Simulation summary

CdMgO₄Zn₂ [Pmmm, no. 47]
functional: SevenNet-0 (machine-learned potential)
remark: doubtful: the cell and its end members may not have kept one structure
energy of mixing from MgCd3O4 and MgZn3O4 in the Pmmm structure: 26.07 meV/atom

MgZnCd2O4 [Pmmm]
functional: LDA
remark: doubtful: it includes the strain energy of another functional's geometry
energy of mixing from MgCd3O4 and MgZn3O4 in the Pmmm structure: 87.70 meV/atom